[PBE0-D3(BJ)/SMD//B3LYP-D4] aqueous cleavage of the Si-O bond of SiH(OH)2-OSiH3 (a cluster model of hydrogen silsesquioxane) by water (helped by H3PO4), 3 further explicit waters, etchant at 1 mol/L, associative path (remark: this method missed its lab check; in ωB97M-V/SMD it lies below a neighboring minimum, so is no barrier from that side): Gibbs free energy of the first transition state (Si-O bond formation) relative to the separated reactants at 25 °C = 55.0 kJ/mol, relative free energy of the second transition structure (H transfer) at 25 °C, with the sum of the isolated reactants set to zero = 71.5 kJ/mol, Gibbs free energy of TS3 (Si-O bond cleavage and H transfer) relative to the separated reactants at 25 °C = 68.8 kJ/mol
[r²SCAN] low-density amorphous InGaZnO4 (4.75 g/cm³), 13 O atoms (those within 4 Å of the defect) at an O vacancy holding two H (charge 0; as two H on metals; the missing O was bonded to 2 In and 1 Zn; nearest metals In at 2.1 Å, In at 2.5 Å, Zn at 2.5 Å, Zn at 2.6 Å and Zn at 3.7 Å) (remark: not checked against measurements; a learned potential made the glass): average initial-state O 1s BE shift vs. the same atoms in the defect-free cell = 0.00 eV